Simulation summary

Calculations on the reaction Ru(tmm)(CO)3 → Ru(tmm)(CO)2* + CO (Ru(tmm)(CO)3 = tricarbonyl(trimethylenemethane)ruthenium) at a full inhibitor layer of (dimethylamino)trimethylsilane (bound by SiMe3(NMe2) + H* → SiC3H9* + C2H7N; 2.5 per nm²) on amorphous HfO2 with 6.7 OH/nm² (simulation cell cross-section 1.19 nm²) with r²SCAN+rVV10 (remark: an unconfirmed saddle; one patch of a glass that a learned potential made) yield a Bader charge of the reacting O atom at the transition state of -1.24 e, a Bader charge of the reacting Ru atom at the transition state of 0.91 e and a Bader charge of the reacting C atom at the transition state of 1.00 e.
Calculations on randomly placed C atoms on N sites in TiN [Fm-3m] (2.9 per 100 lattice sites, or 6% of the N sites) with DFT-PBEsol yield a typical nearest-neighbor distance d(C–C) of 4.49 angstrom, a typical shortest C–N distance for each C atom of 2.98 angstrom, a typical shortest C–Ti distance for each C atom of 2.09 angstrom, a typical nearest-neighbor distance d(N–N) of 2.97 angstrom, a typical shortest N–Ti distance for each N atom of 2.10 angstrom and a typical nearest-neighbor distance d(Ti–Ti) of 2.97 angstrom.
With r²SCAN molecular dynamics, we obtain for the recoil ejection of SiCl from the surface of Cl-substituted H:Si(100)-(2×1) (6.8 Cl/nm² replacing H, originally one H per dimer atom) (9.526 eV center-of-mass recoil of SiCl along the outward normal, with its Si atom 1.94 Å below the highest atom and 3 Si-Si bonds to the substrate, cell area 1.18 nm², T = 0 K, one trajectory) a magnetization integrated over the atomic spheres of the SiCl at 120.21 fs of 0.16 μB and a magnetization integrated over the atomic spheres of the SiCl at 153.44 fs of 0.24 μB.
Calculations on the reaction N-H* + SiH4 → N-SiH3* + H2 (first ligand exchange) on β-Si3N4 (0001) surface with NH2 and NH densities of 6.0 and 6.0 nm⁻², respectively (periodic surface cell, 1.50 nm²) with RPBE//r²SCAN+rVV10 (remark: not checked against measurements) yield an E_ads of the unreacted molecule (negative = bound) of 0.21 eV, an E_rxn (separated products vs. separated reactants) of -0.16 eV, a pre-desorption reaction energy, from separated reactants to adsorbed products of -0.15 eV and a desorption energy of the volatile product of -0.01 eV.
Calculations on isopropoxodimethylaluminium adsorbed on a full inhibitor layer of (dimethylamino)trimethylsilane (bound by SiMe3(NMe2) → SiC5H14N* + ½ H2; 2.0 per nm²), less one molecule per cell, on bare W(110) (1.48 nm² cell) with r²SCAN+rVV10 (remark: not checked against measurements) yield a molecular adsorption energy (negative if bound) of -2.87 eV.
With RPBE ΔSCF on r²SCAN+rVV10 geometries, we obtain for a C atom (bonded to 3 H and C) of intact adsorbed acetic acid on bare Mo(110) surface (adsorbed at a surface density of 0.89 × 10¹⁴ per cm²) a binding energy of the C 1s photoemission line (zero at the Fermi level, calibrated using one measured line) of 285.14 eV.
Calculations on the reaction Cl* + H* → HCl(g) (recombinative desorption) at the two atoms of one dimer (Ge-Cl and Ge-H) on otherwise hydrogen-covered Si0.5Ge0.5(001)-(2×1) surface, epitaxially strained to the Si lattice parameter (−2.0%) (periodic surface cell, 2.36 nm²) with RPBE//r²SCAN+rVV10 (remark: not checked against measurements; one random arrangement of the alloy) yield an energy change of reaction, final state = separated products of 1.41 eV, an energy of reaction to the adsorbed products (desorption not included) of 1.46 eV and a desorption energy of the volatile product of -0.05 eV.
Calculations on an N atom (bonded to 2 C and Ga) of intact adsorbed Ga(NMe2)3 on α-cristobalite SiO2(101) with 4.9 Q³ silanols/nm² (adsorbed at a surface density of 0.61 × 10¹⁴ per cm²) with PBEsol ΔSCF on r²SCAN+rVV10 geometries (remark: not checked against measurements; at best metastable, as a reacted form is lower) yield a core-level N 1s binding-energy shift (relative to N bonded to 2 C and Ga in gaseous Ga(NMe2)3) of 0.12 eV.
With r²SCAN-D4//ωB97X-D3(BJ), we obtain for gas-phase RuH2(CO)3 fragmentation yielding RuH2(CO)2 and CO (remark: not checked against measurements) a BDE at 0 K of 1.79 eV.
Calculations on CH2NH2 surface species on a NbSi2(10-12) slab with silicon termination with rev-vdW-DF2 yield a Bader charge on the adsorbate (net) of -0.62 e, a work function change upon adsorption at one adsorbate per 1.53 nm² of -0.47 eV and a highest harmonic wavenumber of the adsorbate of 3375 cm⁻¹.
With LAK, we obtain for Lu3Pd2Ga9 [Immm] (r2SCAN structure, axes a < b < c) a ρ₀λ product along a (constant mean free path approximation) of 31.6 ×10⁻¹⁶ Ω m², a b-axis ρ₀λ figure of merit in the constant-mean-free-path approximation of 37.4 ×10⁻¹⁶ Ω m², a resistivity–mean free path product for transport along c, constant-λ approximation of 44.7 ×10⁻¹⁶ Ω m² and a constant-mean-free-path ρλ (harmonic mean over the three principal axes) of 37.2 ×10⁻¹⁶ Ω m².
With DFT-r2SCAN, we obtain for a V_As-Si_As pair in cubic GaAs (charge state +2) a QTAIM charge of a single Ga atom 1.7 Å away from the defect centre of 0.38 e, an average partial charge from Bader analysis of 2 gallium atoms 3.1 Å away from the defect center of 0.52 e, an average partial charge from Bader analysis of 3 arsenic atoms 3.5 Å away from the defect center of -0.66 e, an average partial charge from Bader analysis of 2 gallium atoms 3.6 Å away from the defect center of 0.61 e, a QTAIM charge of a single Ga atom 4.2 Å away from the defect centre of 0.52 e and an average partial charge from Bader analysis of 2 arsenic atoms 4.5 Å away from the defect center of -0.65 e.
With rev-vdW-DF2//r²SCAN+rVV10, we obtain for the reaction O-H* + HfCp(OMe)3 → O-Hf(C5H5)(OMe)2* + MeOH (HfCp(OMe)3 = (cyclopentadienyl)trimethoxohafnium) on amorphous Al2O3 with 7.2 OH/nm² (simulation cell cross-section 1.11 nm²) (remark: not checked against measurements; one patch of a glass that a learned potential made; the slab has a lower form) an energy change of reaction from isolated reactants to adsorbed products of -1.64 eV, a reaction energy including product desorption, relative to the separated reactants of -1.23 eV and a ΔE_des (gaseous product) of 0.41 eV.
With harmonic transition-state theory on rev-vdW-DF2, we obtain for the reaction Ir(EtCp)(cod)* → Ir(cod)* + (EtCp)* on Ir(111) precovered with 1.2 (EtCp) per nm² (1.61 nm² cell, cod: 1,5-cyclooctadiene) (remark: this method missed its lab check on clean surfaces' barriers; the barrier may be too high, as the path starts above the reactants' lowest state; the saddle is mainly another motion than the bond's breaking; may be too fast, as any rise to the separated fragments isn't counted) a log10 of the forward rate constant in s⁻¹ at 200 °C of -0.6, a log10 of the forward rate constant in s⁻¹ at 300 °C of 1.7 and a log10 of the forward rate constant in s⁻¹ at 400 °C of 3.4.
With LAK on r²SCAN geometries, we obtain for an O atom (bonded to 1 In and 3 Zn; 3.52 Å from the defect) at interstitial H (charge +1; as a hydroxyl; nearest metals Zn at 2.2 Å, Ga at 2.3 Å, In at 2.4 Å, In at 2.6 Å and Zn at 2.7 Å) in amorphous InGaZnO4 (a-InGaZnO4) (remark: such values missed their lab check; a learned potential made the glass) a ¹⁷O quadrupolar coupling constant C_Q of 1.70 MHz.
Calculations on NH3* on Ru(10-11) (cell cross-section 0.93 nm^2) with RPBE//rev-vdW-DF2 (remark: at best metastable in rev-vdW-DF2) yield an adsorption energy per adsorbate averaged over the adlayer, 7.6 per square nanometre, negative if bound of -0.08 eV.